Calculated properties

BaPtGaSn2 [I4mm] was studied in DFT-PBEsol, where its ΔE_f equals -0.74 eV per atom.

Within PET-MAD-S 1.6+D3(BJ) (machine-learned potential), hexagonal KGaGe (potassium gallium germanide) [No. 194] is found to have a ΔE_f of -0.29 eV per atom.

Within DFT-PBEsol, Pt2In2Sn [P-3m1] is found to have a ΔE_f of -0.43 eV per atom.

Within r2SCAN+D3(BJ), monoclinic PdTeI₂ [No. 11] is found to have a ΔE_f of -0.45 eV per atom.

tetragonal intermetallic BaScAu₂ [No. 123] was studied in DFT-HSE06, where its ΔE_f equals -0.67 eV per atom.

trigonal SnHf₂S₂Se₄ [No. 156] was studied in r2SCAN+D3(BJ), where its ΔE_f equals -1.26 eV per atom.

monoclinic Ag₃In₂GaTe₆ (silver indium gallium telluride) [No. 5] was studied in SevenNet-0 (machine-learned potential), where its ΔE_f equals -0.31 eV per atom.

YSn3Sb4 [Pm-3m] was studied in DFT-HSE06 (remark: doubtful: it includes the strain energy of another functional's geometry), where its ΔE_f equals -0.24 eV per atom.

Hg2Mg3S5 [R3m] was studied in DFT-HSE06, where its ΔE_f equals -1.04 eV per atom.

Within WC, SrPbCdO2Cl2 [Cm] (remark: doubtful: it includes the strain energy of another functional's geometry) is found to have a ΔE_f of -1.72 eV per atom.

Cu3AuZn4 [P4/mmm] was studied in r2SCAN+SOC, where its ΔE_f equals -0.13 eV per atom.

Sr2Ag2NiO2Se2 [I4/mmm] was studied in DFT-PBEsol, where its ΔE_f equals -1.30 eV per atom.

Within SCAN, CrAl3Ga [R-3m] is found to have a ΔE_f of 0.00 eV per atom.

Within TM, monoclinic InBiS₂ (indium bismuth sulfide) [No. 12] is found to have a ΔE_f of -0.51 eV per atom.

monoclinic La₆Sb₂Se₃S [No. 5] was studied in r2SCAN+D4+SOC (remark: doubtful: it includes the strain energy of another functional's geometry), where its ΔE_f equals -2.05 eV per atom.

rhombohedral Rb₄HgSb₂ (rubidium mercury antimonide) [No. 166] was studied in r2SCAN+rVV10 (remark: doubtful: it includes the strain energy of another functional's geometry), where its ΔE_f equals -0.54 eV per atom.

tetragonal Cu₂CdPbS₄ (copper cadmium lead sulfide) [No. 121] was studied in DFT-PBEsol, where its ΔE_f equals -0.34 eV per atom.

alpha-NaFeO2-type HfSrN₂ was studied in DFT (LDA) (remark: doubtful: it includes the strain energy of another functional's geometry), where its ΔE_f equals -1.81 eV per atom.

Within r2SCAN-L, orthorhombic intermetallic Ru₂ZnAl₃ [No. 65] (remark: doubtful: it includes the strain energy of another functional's geometry) is found to have a ΔE_f of -0.53 eV per atom.

cubic intermetallic MnPt₂Ga [No. 225] was studied in DFT (LDA), where its ΔE_f equals -0.33 eV per atom.

Within PBEsol+D3(BJ), rhombohedral KNaLiAs (potassium sodium lithium arsenide) [No. 160] (remark: doubtful: it includes the strain energy of another functional's geometry) is found to have a ΔE_f of -0.45 eV per atom.

cubic intermetallic Nb₆VAl [No. 200] was studied in DFT-r2SCAN, where its ΔE_f equals -0.12 eV per atom.

Within SevenNet-l3i5 (machine-learned potential), ZrTi5O2 [Imm2] (remark: doubtful: the cells may differ in a second way, such as a distortion that only some of them made, so their differences needn't come from the stated change) is found to have a ΔE_f of -1.35 eV per atom.

PbBi2S4 [R-3m] was studied in DFT (LDA), where its ΔE_f equals -0.49 eV per atom.